DFT results

gas-phase dissociative ionization e⁻ + BH2(NEt2) → BH2⁺ + NEt2 + 2 e⁻ by r2SCAN-D4//ωB97X-D3(BJ) (remark: not checked against measurements) → thermochemical threshold energy at 0 K 13.79 eV
gas-phase dissociative ionization e⁻ + GaCl(NEt2) → Ga(NEt2)⁺ + Cl + 2 e⁻ by ωB97M-V//ωB97X-D3(BJ) (remark: not checked against measurements) → thermochemical threshold energy at 0 K 9.63 eV
gas-phase dissociative ionization e⁻ + Hf(NMe2)(OH)2 → Hf(OH)2⁺ + NMe2 + 2 e⁻ by CCSD(T)//ωB97X-D3(BJ) (remark: not checked against measurements) → thermochemical threshold energy at 0 K 10.43 eV
gas-phase dissociative ionization e⁻ + Ru(chd) → Ru + chd⁺ + 2 e⁻, chd: 1,3-cyclohexadiene by CCSD(T)//ωB97X-D3(BJ) (remark: not checked against measurements; some of this molecule's thresholds have a large triples correction; an atom's spin-orbit lowering may be too small) → thermochemical threshold energy at 0 K 10.75 eV
gas-phase dissociative electron attachment e⁻ + Ru(CO)3(CNMe) → Ru(CO)3⁻ + CNMe, CNMe: methyl isocyanide by r2SCAN-D4//ωB97X-D3(BJ) (remark: not checked against measurements) → thermochemical threshold energy at 0 K 0.14 eV
the gas-phase ion-pair formation e⁻ + Hf(SiMe3)Cl3 → Hf(SiMe3)Cl2⁺ (rearranged) + Cl⁻ + e⁻ by r2SCAN-D4//ωB97X-D3(BJ) (remark: not checked against measurements) → thermochemical threshold energy at 0 K 8.02 eV
polar dissociation of an isolated SiF2(OH)2 molecule to SiF(OH)2⁺ and F⁻ by electron impact by ωB97M-V//ωB97X-D3(BJ) (remark: not checked against measurements) → thermochemical threshold energy at 0 K 11.04 eV
polar dissociation of an isolated SnBrI molecule to SnBr⁺ and I⁻ by electron impact by r2SCAN-D4//ωB97X-D3(BJ) (remark: not checked against measurements) → thermochemical threshold energy at 0 K 6.89 eV
the gas-phase dissociative electron attachment e⁻ + SO2Br2 → SOBr2 + O⁻ by PBE0-D3(BJ)//ωB97X-D3(BJ) (remark: not checked against measurements) → thermochemical threshold energy at 0 K 2.56 eV
gas-phase dissociative electron attachment e⁻ + GeMe2(iPr) → GeMe2 + iPr⁻ by r2SCAN-D4//ωB97X-D3(BJ) (remark: not checked against measurements; a structure keeps a stray imaginary mode) → thermochemical threshold energy at 0 K 2.14 eV
gas-phase dissociative ionization e⁻ + MoOCl(NEt2) → MoO(NEt2)⁺ (rearranged) + Cl + 2 e⁻ by r2SCAN-D4//ωB97X-D3(BJ) (remark: not checked against measurements; a ground state's spin is unsure) → thermochemical threshold energy at 0 K 11.23 eV
gas-phase dissociative ionization e⁻ + GaMe2I → GaMe2⁺ + I + 2 e⁻ by CCSD(T)//ωB97X-D3(BJ) (remark: not checked against measurements) → thermochemical threshold energy at 0 K 9.37 eV
dissociative electron ionisation of an isolated MoH2Cl molecule giving neutral MoH2, Cl⁺ and 2 outgoing electrons by r2SCAN-D4//ωB97X-D3(BJ) (remark: not checked against measurements) → thermochemical threshold energy at 0 K 17.04 eV
gas-phase electron-impact dissociative ionization e + SiF3(SH) → SiF2(SH)⁺ + F + 2e by B2GP-PLYP-D3(BJ)//ωB97X-D3(BJ) (remark: not checked against measurements) → thermochemical threshold energy at 0 K 14.67 eV
gas-phase dissociative ionization e⁻ + GaMe2(NH3) → GaMe(NH3) + CH3⁺ + 2 e⁻ by ωB97M-V//ωB97X-D3(BJ) (remark: not checked against measurements) → thermochemical threshold energy at 0 K 11.34 eV
gas-phase ion-pair formation e⁻ + TaCl3(OiPr) → TaCl2(OiPr)⁺ + Cl⁻ + e⁻ by r2SCAN-D4//ωB97X-D3(BJ) (remark: not checked against measurements) → thermochemical threshold energy at 0 K 7.44 eV